Simulation summary

| Crystal | Space group | Method | Remark | Energy of mixing from BiSO and SbSO in the I4/mmm structure [meV/atom] |
|---|---|---|---|---|
| BiSbS2O2 | Cmcm, orthorhombic | MACE-MPA-0 (machine-learned potential) | doubtful: the cell and its end members may not have kept one structure | -18.18 |
| BiSb3S4O4 | Amm2, orthorhombic | SOGGA | doubtful: the cell and its end members may not have kept one structure | -4.279 |